When 2D NbOBr2 (monolayer, NbOI2 prototype) (at +4% strain along the metal-oxygen chain axis with the other axis held, relaxed from a polar start) is calculated with r2SCAN (remark: not checked against measurements), the 2D stress along the metal-oxygen chain axis (positive if tensile) is 2.83 N/m and the 2D stress along the halogen-bridged axis (positive if tensile) is 0.21 N/m.

We ran r2SCAN on an NbOI2-type monolayer of NbOCl2 (at +2% strain along the metal-oxygen chain axis with the other axis held, relaxed from a polar start) (remark: not checked against measurements) and found that its 2D stress along the metal-oxygen chain axis (positive if tensile) is 1.83 N/m and its 2D stress along the halogen-bridged axis (positive if tensile) is 0.12 N/m.

When NbOI2-type monolayer NbOI2 (with +2% biaxial strain applied, after relaxing an initially polar structure) is calculated with r2SCAN (remark: not checked against measurements), the 2D stress along the metal-oxygen chain axis (positive if tensile) is 1.51 N/m and the 2D stress along the halogen-bridged axis (positive if tensile) is 1.40 N/m.